Calculated properties

Formula, Theory, Remark, Result
cubic CaTe(100) covered by orthorhombic AlGaN2(010) [wurtzite (10-10)], r2SCAN+rVV10 with HSE06 band edges, -, valence-band offset (AlGaN2 minus CaTe) -1.82 eV; conduction-band offset (AlGaN2 minus CaTe) 0.54 eV
palmierite-type Ba3P2O8(0001) grown on orthorhombic LaFeO3(110), r2SCAN+rVV10, -, ideal work of separation 1.04 J/m^2; shortest nearest-neighbor distance across the interface 2.49 Å; interface dipole barrier -1.24 eV
Co3Sc gate on a-SiO2, DFT (r2SCAN), a learned potential made the glass, effective work function (EWF) 3.581 eV; vacuum work function of the separated metal slab 3.092 eV
AuAl2/AlGaSb2(001) Schottky contact, DFT (r2SCAN), -, interfacial energy 0.80 J/m^2
I41/amd HfSiO4(101) on Im-3m Ta(110), r2SCAN+rVV10, this method missed its lab check, optical dielectric constant of the film along the surface normal 3.77
hexagonal Nb3Se4(10-10)/rhombohedral KLaTe2(10-14), r2SCAN+rVV10 with HSE06 band edges, this method failed a lab check: a barrier's change between two metals on one substrate, n-type barrier height 0.76 eV; p-type barrier height 1.20 eV
I-42d CuInSe2(110) on P-4m2 AlGaAs2(100) [zincblende (110)], r2SCAN+rVV10 with dielectric-dependent hybrid r2SCAN band edges, not checked against measurements, valence-band offset (CuInSe2 minus AlGaAs2) -0.02 eV; conduction-band offset (CuInSe2 minus AlGaAs2) -1.10 eV
TiO2(101) [I41/amd] covered by orthorhombic Ca2Ge(011), r2SCAN+rVV10 with HSE06 band edges, -, valence-band offset (Ca2Ge minus TiO2) 2.95 eV; conduction-band offset (Ca2Ge minus TiO2) 0.05 eV
cubic Ag2O(110) grown on hexagonal SrP(10-10), r2SCAN+rVV10, -, ideal work of separation 2.20 J/m^2; shortest nearest-neighbor distance across the interface 2.32 Å; interface dipole barrier 1.33 eV
"crystalline TaC gate on a-Al2O3, with 7 interfacial O atoms per nm²", DFT (r2SCAN), a learned potential made the glass, vacuum work function of the separated metal slab 5.114 eV
Ta2AlC on InAlAs2(110), r2SCAN with HSE06 band edges, this method failed its lab check, n-type barrier height 0.09 eV; p-type barrier height 1.27 eV
cubic AlP(110) grown on orthorhombic InGaN2(100) [wurtzite (11-20)], r2SCAN+rVV10, -, ideal work of separation 1.66 J/m^2; shortest nearest-neighbor distance across the interface 1.81 Å; interface dipole barrier 1.37 eV
Pm-3m HoHg(100) on P6/mmm SrAg5(11-21), r2SCAN+rVV10, -, ideal work of separation 2.30 J/m^2; shortest nearest-neighbor distance across the interface 2.82 Å; Φ(HoHg) − Φ(SrAg5) -0.28 eV
Al3Zr gate on a-HfSiO4, DFT (r2SCAN), a learned potential made the glass, vacuum work function of the separated metal slab 4.110 eV; unrelaxed interfacial separation energy per unit area 1.120 J/m^2
MAX-phase Ti2AlN(0001) grown on cubic Cu3TaS4(110), r2SCAN+rVV10, this method failed a lab check: work of separation, ideal work of separation 3.05 J/m^2
hexagonal LaZn5(10-10) grown on cubic CaSe(100), r2SCAN+rVV10, -, shortest nearest-neighbor distance across the interface 2.47 Å; interface dipole barrier 1.11 eV